DFT results

Calculations on ScAuO2 (P63/mmc, hexagonal) with LAK yield an electron effective mass of 0.65 m_e.
Calculations on Pd2NiSn (P4/mmm) with BLYP yield a volume of 16.5 Å³/atom.